Simulation summary

- α-aluminum oxide, complex of a vacancy on the oxygen sublattice and a carbon substitutional on aluminum, charge +3, C1 symmetry, local vibrational mode: the 2nd highest of 3: RPBE at r2SCAN's lattice (remark: its lab check passed, but had no case like this) harm. freq. 1427 cm-1
- *SiHBr2 → *SiHBr + *Br on t-MoSi2(112) (tetragonal phase, Si-terminated): RPBE//rev-vdW-DF2 (remark: the saddle is mainly another motion than the bond's breaking) transition-state energy relative to the adsorbed reactant 0.34 eV
- the gas-phase dissociation MoPhF5⁻ → MoPhF4 + F⁻: ωB97M-V//ωB97X-D3(BJ) (remark: not checked against measurements) dissociation energy D_0 3.52 eV
- aqueous cleavage of the Si-N bond of Si(SiH3)(NH2)2-NHSiH3 (a cluster model of silicon-rich nitride) by water (helped by H3PO4), explicit solvation by 3 further H2O, 1 mol dm⁻³ etchant, by an associative mechanism: ωB97M-V/SMD//B3LYP-D4 (remark: this method missed its lab check; the change with temperature is unreliable; probably overstates the barrier, as another protonated group would leave first; ωB97M-V's Si-N barriers are far below those from measured etch rates) effective activation Gibbs energy at 80 °C (maximum rise above the lowest preceding minimum, reactants and off-path minima included) 63.2 kJ mol⁻¹, log₁₀(k_TST/s⁻¹) per bond (80 °C, [etchant] = 1 M) 3.5, effective activation Gibbs energy at 160 °C (maximum rise above the lowest preceding minimum, reactants and off-path minima included) 65.1 kJ mol⁻¹, log₁₀(k_TST/s⁻¹) per bond (160 °C, [etchant] = 1 M) 5.1
- the gas-phase dissociation BF3(OH2) → BF3 + H2O: ωB97M-V//ωB97X-D3(BJ) (remark: not checked against measurements) 0 K bond dissociation energy 0.32 eV
- rutile TiO2 (space group P42/mnm), Li on Ti's site: G0W0@r2SCAN + r2SCAN relaxation energies (remark: the host's gap is unsure; the carriers probably lie mostly on the host's atoms; not converged with the cell's size; not checked against measurements) (+/0) CTL above the VBM 0.40 eV
- amorphous Ga-Zn mixed oxide with a molar Ga-to-Zn ratio of 2:1, Ga atom (bonded to 5 O; 2.37 Å from the defect) at interstitial H (charge -1; as a hydroxyl; nearest metals Ga at 2.4 Å, Ga at 2.4 Å, Ga at 2.5 Å, Ga at 2.5 Å and Ga at 2.6 Å): r2SCAN (remark: such values missed their lab check; a learned potential made the glass; metals trap two of the electrons, and in HSE06 such forms are almost never as stable as charge +1) quadrupole interaction constant C_Q of the ⁷¹Ga nucleus -11.0 MHz, asymmetry parameter of the nuclear quadrupole interaction 0.04
- tantalum arsenide (space group I41md, tetragonal), freestanding 0.69-nm-thick (100)-oriented thin film, 4 ML, T = 300 K, I ∥ [001]: PBEsol on rescaled r2SCAN geometries (remark: not checked against measurements; very sensitive to the Fermi level) width-normalized ballistic conductance 1.15 G₀/nm, ballistic conductance normalised to cross-sectional area 0.131 ×10¹⁵ S/m², conductance per unit cross section relative to bulk in the ballistic limit 6.84, CRTA conductivity divided by the bulk value at identical τ 4.46
- low-cristobalite SiO2(101) with 4.9 single silanol groups per square nanometre, reaction O-SiMe3* + InMe3 → O-InMe2* + SiMe4 (inhibitor's displacement; following O-H* + SiMe3(NMe2) → O-SiMe3* + HNMe2; the grafted Si is bonded to one O of the surface), slab model with a 1.63 nm² lateral cell: RPBE//r2SCAN+rVV10 (remark: not checked against measurements) ΔE‡ (from the adsorbed state) 2.25 eV, transition-state energy relative to the separated reactants 2.39 eV, reverse activation barrier measured from the adsorbed final state 2.15 eV, overall kinetic barrier for reaction and desorption (largest cumulative climb between any state and a later one) 2.39 eV
- hydroxylated m-ZrO2(-111) with 4.5 bridging OH/nm², MoCl5 adsorbed on a full inhibitor layer of bis(dimethylamino)dimethylsilane (bound by SiMe2(NMe2)2 + H* → SiC4H12N* + C2H7N; 2.3 per nm²), less one molecule per cell,, 1.33 nm² of surface per supercell: r2SCAN+rVV10 closest approach of the molecule's Cl to any surface Zr atom 2.68 Å, closest approach of the molecule's Mo to any surface O atom 1.76 Å, Δz of the precursor's Mo from the undisturbed layer's top heavy atom, positive above it -1.0 Å, Bader net charge of the adsorbate -0.59 e
- the gas-phase reaction [ZnH(NEtMe)]2 → 2 ZnH(NEtMe): ωB97M-V//PBE0-D3(BJ) (remark: not checked against measurements; unsure, as CCSD(T) disagrees) enthalpy of dissociation at 298 K 140.1 kJ mol⁻¹, reaction free energy at 298 K and 1 bar 80 kJ mol⁻¹, reaction free energy at 500 K and 1 bar 38 kJ mol⁻¹, reaction free energy at 700 K and 1 bar -2 kJ mol⁻¹
- gaseous V(NMe2)4, name: tetrakis(dimethylamido)vanadium: ωB97M-V without VV10//ωB97X-D3(BJ) (remark: not checked against measurements) electronic contribution to the mean static polarizability 27.5 Å3
- amorphous In-Zn mixed oxide with a molar In-to-Zn ratio of 1:1, In atom (neighbours O at 2.06, 2.08, 2.15, 2.31 and 2.35 Å; nearest metal Zn at 2.94 Å; 5.23 Å from the defect) at an O vacancy (charge +1; the missing O was bonded to 2 In and 3 Zn; nearest metals Zn at 1.9 Å, In at 2.2 Å, Zn at 2.4 Å, Zn at 2.6 Å and In at 2.6 Å): HSE06 on r2SCAN geometries (remark: a learned potential made the glass; it may ionize in a larger cell; this form is never the stable one in HSE06) s-orbital spin population in the atom's PAW sphere 0.003 electrons, l = 1 projected spin population in the atom's PAW augmentation sphere 0.001 electrons, spin-up minus spin-down d occupation in the atom's PAW sphere 0.000 electrons
- hydrogenated amorphous silicon carbide (a-SiC:H, 42 at.% H, Si40C44H60 cell), reaction Si-H + HF → Si-F + H2 of one molecule with one Si-H bond, cleavage of one typical 1.51 Å bond between the attacked Si (bonded to 1 H, 3 C) and H (bonded to 1 Si): r2SCAN+rVV10 (remark: this method missed its lab check on reaction energies; the glass is a bond-switching model) ΔG of reaction with the byproduct outgassed at 25 °C, 1 bar per gas -1.45 eV, ΔG of reaction with the byproduct outgassed at 400 °C, 1 bar per gas -1.36 eV, ΔG of reaction with the byproduct outgassed at 900 °C, 1 bar per gas -1.28 eV
- dissociative ionization of gas-phase WF4Cl by electron impact to give WF3Cl⁺ + F + 2e⁻: B2GP-PLYP-D3(BJ)//ωB97X-D3(BJ) (remark: not checked against measurements) thermodynamic energy threshold E_thr at 0 K 13.34 eV
- AlN(0001) with a mixed 3:1 NH2:NH3 termination, one group on every top Al atom, reaction N-H* + RuCp2 → N-Ru(C5H5)* + CpH (RuCp2 = bis(cyclopentadienyl)ruthenium), 1.00 nm² of surface per supercell: HSE06-D3(BJ)//r2SCAN+rVV10 (remark: not checked against measurements; the polar slab has an unscreened field) ΔE, separated reactants → separated products 1.10 eV
- breaking of the Si-Ge bond in a cluster model of SiGe, Si(SiH3)2(OH)-GeH3, on reaction with F⁻ in the aqueous phase, explicit solvation by 3 further H2O, 1 mol dm⁻³ etchant, by an associative mechanism: ωB97M-V/SMD//B3LYP-D4 (remark: this method missed its lab check; no saddle was found, so a constrained structure stands in for it) ΔE_elec of the Si–Ge bond-breaking transition state TS2 vs. separated reactants -6.3 kJ mol⁻¹
- amorphous HfO2 with 6.7 OH per nm², C atom (bonded to 3 H and N; one of 6 alike) of intact adsorbed ZrCp(NMe2)3, coverage 0.84 per nm²: HSE06 ΔSCF on r2SCAN+rVV10 geometries (remark: not checked against measurements; one small patch, and a learned potential made the glass; a bond of the surface opens) C 1s core-level shift relative to C bonded to 3 H and N in gas-phase ZrCp(NMe2)3 -0.89 eV
- the hcp Ru(0001) / bcc Mo(110) junction, listed from the bottom up, matched at 15:14 surface cells, strained by up to 1.4%, each crystal's close-packed rows turned from the last one's by 11°: r2SCAN (remark: an idealized interface) interlayer separation d (lower Ru/upper Mo) 2.27 Å, min. interfacial d(Ru-Mo) (bottom Ru to top Mo) 2.44 Å
- IGZO (space group P2/m, monoclinic), complex of a vacancy on the gallium sublattice and a silicon substitutional on gallium, Ga and Zn ordered in rows, charge -2, atom: O with 1 Ga at 1.80 Å and 2 Zn at 1.89 to 2.00 Å, 2.2 Å from the defect: HSE06 ΔSCF on r2SCAN geometries (remark: such values missed their lab check) O 1s core-level shift relative to the same site in the perfect crystal -1.93 eV, O 1s XPS chemical shift vs. the mean of all oxygen sites in the defect-free crystal -1.66 eV
- heavily B-doped Si3Ge (P-4m2) with 2.08% substitution on the Ge sublattice (2.5×10²⁰ cm⁻³), ordered alloy, periodically repeated neutral dopants, lattice constants fixed at the undoped r2SCAN values, no SOC: LAK on r2SCAN geometries (remark: the same calculation in HSE06 missed its lab check) rigid-band optical effective mass of the undoped host along the c axis at the same hole density 0.330 m_e, rigid-band basal-plane (⊥ c) hole optical mass of the dopant-free host at the same carrier concentration 0.332 m_e
- Al(Me-amd)(CH3) adsorbed on Ru(0001), Me-amd: N,N'-dimethylacetamidinate: rev-vdW-DF2 d(Al_ads–Ru_surf), shortest 2.56 Å, d(N_ads–Ru_surf), shortest 2.13 Å, d(C_ads–Ru_surf), shortest 2.21 Å, maximum Al–C bond distance in the adsorbate 2.54 Å, Al–N bond distance in the adsorbate 1.96 Å, maximum C–N bond distance in the adsorbate 1.48 Å
- clean W(110) surface, reaction [C2H3O2]* + Hf(NEtMe)4 → NEtMe* + [C2H3O2]Hf(NEtMe)3* (Hf(NEtMe)4 = tetrakis(ethylmethylamido)hafnium) at a full inhibitor layer of acetic acid (bound by AcOH → C2H3O2* + ½ H2; 7.4 per nm²), less one molecule per cell,, 1.48 nm² of surface per supercell: optB88-vdW//r2SCAN+rVV10 (remark: not checked against measurements; from a constrained structure, not a true saddle) transition-state energy relative to the separated reactants 3.70 eV, barrier height measured from the adsorbed state 4.49 eV
- diamond cubic Si (space group Fd-3m), Mg on Si's site, net spin 2 μB at charge 0 and 1 μB at charge -1: r2SCAN (remark: the spin is unsure; such values missed their lab check) Franck–Condon shift dFC in charge state 0, from the geometry of charge state -1 0.07 eV, HR factor, q = 0, starting at the q = -1 geometry 3.4, 1D effective phonon energy ħΩ, charge 0, 0/-1 CCD 21 meV, Franck–Condon shift dFC in charge state -1, from the geometry of charge state 0 0.06 eV, HR factor, q = -1, starting at the q = 0 geometry 2.2, 1D effective phonon energy ħΩ, charge -1, 0/-1 CCD 25 meV
- neutral N atom interacting with a neutral Si atom in vacuum, collision: head-on, energy: CM frame, electronic state: lowest found: scalar-relativistic r2SCAN (remark: not checked against measurements) minimum internuclear distance at a collision energy of 1000 eV 0.305 Å
- perovskite CaTiO3 with 1 Ti replaced by Ge in a supercell of 8 formula units, P-1, cell relaxed at zero pressure, pseudocubic frame with a ≤ b ≤ c: LDA (remark: the same calculation in PBEsol on the r2SCAN+rVV10 structure missed its lab check) optical relative permittivity parallel to a 6.00, ε^∞_bb 6.04, electronic (ion-clamped) permittivity along c 6.03
- gas-phase dissociative attachment (e + SnF2(OH)2 → OH⁻ + SnF2(OH)): PBE0-D3(BJ)//ωB97X-D3(BJ) (remark: not checked against measurements) thermodynamic energy threshold E_thr at 0 K 1.95 eV
- bare Mo(110), C atom (in CH3; bonded to 3 H, and to 3 Mo of the surface) of reacted AlHMe2 (split into CH3Al (on Mo), H (on Mo) and CH3 (on Mo)), coverage 0.89 per nm²: RPBE ΔSCF on r2SCAN+rVV10 geometries (remark: not checked against measurements; other products may be lower) core-level C 1s binding-energy shift (relative to C bonded to 3 H and Al in gaseous AlHMe2, after adding the adsorbate-free surface's work function) -0.96 eV
- gas-phase ligand exchange between SiBr4 and SiH3N(CH3)2 to form SiBr3N(CH3)2 and SiH3Br: PW6B95-D3(BJ)//ωB97X-D3(BJ) (remark: not checked against measurements) enthalpy of reaction at 298 K -33.6 kJ mol⁻¹
- Si-terminated NiSi2(111) with one Si atom in the surface plane replaced by Sn: RPBE on rescaled rev-vdW-DF2 geometries (remark: the same calculation in rev-vdW-DF2 missed its lab check on pure metals) substitutional energy of Sn at the Si site (reference states: crystalline α-Sn and Si) -0.21 eV, energy of segregation from the corresponding site 4.6 Å deep to this site (negative if favorable) -1.48 eV
- the gas-phase reaction SiH3(OPh) → SiH3 + OPh: ωB97M(2)//PBE0-D3(BJ) (remark: not checked against measurements) bond dissociation enthalpy at 298 K 391.9 kJ mol⁻¹
- a-Ga2O3, one H2O molecule: r2SCAN on r2SCAN+rVV10 geometries (remark: not checked against measurements; a learned potential made the glass; for the intact gas, which may also react with the glass; may be too low, as a cell with no path isn't counted; in some cells the gas reacts beyond the saddle, or one of the path's saddles is unconfirmed, so the barrier may be too low) barrier to permeation (highest point of the easiest path through the glass, relative to the free gas, median from one cell) 2.39 eV